First-principles data

SnSiO4 in C2/m / DFT (PBEsol) / lattice constant a 12.12 Å / lattice constant b 5.805 Å / lattice constant c 8.132 Å / density 3.039 g/cm³ / mean distance to the nearest neighbour 1.696 Å / β of the conventional cell 126.4 °
MnP-type cobalt monoarsenide / DFT (r2SCAN) / density of states within about 0.2 eV of the Fermi level 0.561 states/eV per atom
hafnium zirconate in P$\bar{4}$m2, [110] axis strained uniaxially by +1.6% / MACE-MPA-0 (machine-learned potential) / volume 12 Å³ per atom
Li2PbNP in P4/mmm / DFT (PBEsol) / density of states within about 0.2 eV of the Fermi level 0.522 states/eV per atom